Crystal  Space group  Case  Functional  Result
PdNiSi₂  Pmc2₁  with the lattice vectors of CoNiSi₂  PBEsol  average nearest-neighbor distance 2.253 Å; ⟨d⟩ from the Pd site to its 6 NNs 2.410 Å
FeCoPt  I4mm  with the lattice vectors of FeCoNi  PBEsol  average nearest-neighbor distance 2.370 Å; ⟨d⟩ from the Pt site to its 12 NNs 2.523 Å
NbWS₄  -  atomically thin sheet  PBEsol  average nearest-neighbor distance 2.411 Å; thickness excluding van der Waals radii 3.130 Å; a-axis length 3.231 Å; length of lattice vector b 5.611 Å; ⟨d⟩ from the S site to its 3 NNs 2.427 Å
Ti2SeTe3  P3m1  on the lattice of Mo2SeTe3  PBE+D3(BJ)  average nearest-neighbor distance 2.668 Å; ⟨d⟩ from the Ti site to its 6 NNs 2.691 Å